Cu5 Sc1 in F-43m, neutral vacancy on the Sc sublattice (V_Sc), 48-atom simulation cell | r2SCAN meta-GGA | density of states N(E) averaged over approximately EF ± 0.4 eV 0.512 states/eV per atom
Pd4 Pt4 Rh1 in Cm | HSE06 hybrid DFT | density of states N(E) averaged over approximately EF ± 0.4 eV 1.207 states/eV per atom | mixing energy relative to RhPt8 and RhPd8 in the I4/mmm structure -17.12 meV/atom
C3 Nb1 Ta2 W1 in R3m, neutral antisite Ta on the W sublattice (Ta_W), 28-atom simulation cell | MS-B86bl | density of states N(E) averaged over approximately EF ± 0.4 eV 0.357 states/eV per atom
Au4 Cu1 in I4/mmm, neutral vacancy on the Au sublattice (V_Au) (next to 8 Au and 4 Cu), 25-atom simulation cell | vdW-DF3-opt1 | density of states N(E) averaged over approximately EF ± 0.4 eV 0.278 states/eV per atom
Pd1 Ta3 in Pm-3n | r²SCAN+SOC | density of states N(E) averaged over approximately EF ± 0.4 eV 0.940 states/eV per atom
ordered SnS1.75Te0.25 in Pm, In substitutional on Sn (In_Sn) (site 2 of 4), with 12.5% indium | r²SCAN+D3(BJ) (remark: doubtful: the average over energy may be far from the value at the Fermi level itself, and can even change the other way) | density of states N(E) averaged over approximately EF ± 0.4 eV 0.389 states/eV per atom
Al2 Cu3 Te6 in R3 | r2SCAN meta-GGA | density of states N(E) averaged over approximately EF ± 0.4 eV 0.502 states/eV per atom
Al1 Mg2 Zn3 in R-3m, Hg substitutional on Zn (Hg_Zn), 1/12 substitution | optPBE-vdW | density of states N(E) averaged over approximately EF ± 0.4 eV 0.349 states/eV per atom
Cu2 Sr2 Zn1 in C2/m | DFT-LDA | density of states N(E) averaged over approximately EF ± 0.4 eV 0.524 states/eV per atom
D022 Pd3In | MS0 (remark: doubtful: the average over energy may be far from the value at the Fermi level itself, and can even change the other way) | density of states N(E) averaged over approximately EF ± 0.4 eV 0.643 states/eV per atom
SnGeSi in P-3m1, neutral Si-on-Sn antisite, 24-atom cell | MN15-L | density of states N(E) averaged over approximately EF ± 0.4 eV 0.183 states/eV per atom
ordered Mg0.8Zn0.2Y in P4/mmm | vdW-DF3-opt1 | density of states N(E) averaged over approximately EF ± 0.4 eV 1.018 states/eV per atom
Ge2 W1 in I4/mmm, Sb substitutional on Ge (Sb_Ge), 1/18 substitution | r2SCAN meta-GGA | density of states N(E) averaged over approximately EF ± 0.4 eV 0.231 states/eV per atom
HfB12 in Fm-3m, C substituting for B, 8.33% C | DFT (PBEsol) | density of states N(E) averaged over approximately EF ± 0.4 eV 0.116 states/eV per atom
Cu1 In2 Pd9 in P4/mmm, neutral antisite Cu on the In sublattice (Cu_In), 24-atom simulation cell | HSE06 hybrid DFT | density of states N(E) averaged over approximately EF ± 0.4 eV 0.614 states/eV per atom
Nb1 Ni1 Sn1 in F-43m, neutral Nb interstitial (Nb_i), 24-atom simulation cell | HISS | density of states N(E) averaged over approximately EF ± 0.4 eV 0.535 states/eV per atom
Te3 Zr1 in P21/m, Hf substitutional on Zr (Hf_Zr), 1/8 substitution | HISS (remark: doubtful) | density of states N(E) averaged over approximately EF ± 0.4 eV 0.192 states/eV per atom
TiRh2Ni in P4/mmm, Pd substituting for Ni, 1 in 8 | HSE06 hybrid DFT | density of states N(E) averaged over approximately EF ± 0.4 eV 0.602 states/eV per atom
Sr5BiAs2 in I4/mcm, neutral Sr vacancy (3-fold site), 32-atom cell | r2SCAN meta-GGA | density of states N(E) averaged over approximately EF ± 0.4 eV 0.239 states/eV per atom
Mo1 S3 Se1 V1, I substitutional on S (I_S) (site 2 of 3) in a sheet, with 8.33% iodine | r2SCAN meta-GGA | density of states N(E) averaged over approximately EF ± 0.4 eV 0.444 states/eV per atom
1T-TaS2 in P-3m1, Ru substituting for Ta, 11.1% Ru | r²SCAN+rVV10 | density of states N(E) averaged over approximately EF ± 0.4 eV 0.375 states/eV per atom
Au4 Mg2 Pd1 Zn1 in P4/mmm, Hg substitutional on Au (Hg_Au), 1/16 substitution | HSE12s | density of states N(E) averaged over approximately EF ± 0.4 eV 0.243 states/eV per atom
Mo5 Nb5 W2 in C2/m, neutral vacancy on the Mo sublattice (V_Mo) (next to 2 Mo and 6 Nb), 36-atom simulation cell | HISS | density of states N(E) averaged over approximately EF ± 0.4 eV 0.528 states/eV per atom
Hf1 Nb1 Ta1 in P3m1 | rMS-RPBEl | density of states N(E) averaged over approximately EF ± 0.4 eV 1.283 states/eV per atom
As1 Mg1 Ru1 in P-62m, neutral vacancy on the Ru sublattice (V_Ru), 54-atom simulation cell | r2SCAN meta-GGA | density of states N(E) averaged over approximately EF ± 0.4 eV 0.478 states/eV per atom
W7MoN8 in P2 | r²SCAN+SOC | density of states N(E) averaged over approximately EF ± 0.4 eV 0.515 states/eV per atom
Ca2 Ga6 La1 in P-31m, neutral vacancy on the Ca sublattice (V_Ca), 54-atom simulation cell | DFT (PBEsol) (remark: doubtful: the cells may differ in a second way, such as a distortion that only some of them made, so their differences needn't come from the stated change) | density of states N(E) averaged over approximately EF ± 0.4 eV 0.511 states/eV per atom
Al3 Fe1 Si2 Y3 in P-62m | DFT-LDA | density of states N(E) averaged over approximately EF ± 0.4 eV 0.524 states/eV per atom
Co1 S1 Se1 Ti3 Zr3 in P-6 | HSE06 hybrid DFT | density of states N(E) averaged over approximately EF ± 0.4 eV 0.489 states/eV per atom | Voigt–Reuss–Hill shear modulus 88.83 GPa | Hill-averaged Young's modulus 222.2 GPa | max. Γ phonon freq. (computed cell) 298.8 cm-1 | mixing energy relative to Zr3Ti3CoSe2 and Zr3Ti3CoS2 in the P-62m structure 1.128 meV/atom | Poisson's ratio from the Hill-averaged bulk and shear moduli 0.251
Nb2 Pt1 S6, neutral vacancy on the Nb sublattice (V_Nb) in a sheet, 27-atom simulation cell | DFT (PBEsol) (remark: doubtful: the average over energy may be far from the value at the Fermi level itself, and can even change the other way) | density of states N(E) averaged over approximately EF ± 0.4 eV 0.178 states/eV per atom
As3 Sc4 Te1 in Cmmm, Zr substitutional on Sc (Zr_Sc) (next to 5 As and 1 Te), 1/16 substitution | HSE06 hybrid DFT | density of states N(E) averaged over approximately EF ± 0.4 eV 0.261 states/eV per atom
In1 Pd6 Ti1 in P4/mmm, neutral antisite In on the Ti sublattice (In_Ti), 32-atom simulation cell | HSE06 hybrid DFT | density of states N(E) averaged over approximately EF ± 0.4 eV 0.377 states/eV per atom